Simulation summary

formula, system, theory, remark, result
gas-phase dissociative electron attachment e⁻ + MnCp(CO)2(NCMe) → Mn(CO)2(NCMe) + Cp⁻, NCMe: acetonitrile, PBE0-D3(BJ)//ωB97X-D3(BJ), not checked against measurements; the double hybrid and the other functionals disagree, thermochemical reaction threshold ΔE(0 K) 1.86 eV
hydroxylated anatase TiO2(001) surface (4.7 terminal OH/nm²), "Cl atom (bonded to Mo, and to Ti of the surface) of intact adsorbed MoO2Cl2, surface coverage 0.78 nm⁻²", PBEsol ΔSCF on r2SCAN+rVV10 geometries, not checked against measurements; the real surface's full reconstruction is left out, Cl 2p3/2 core-electron binding energy shift (ΔCEBE) relative to Cl bound to Mo in an isolated MoO2Cl2 molecule -1.97 eV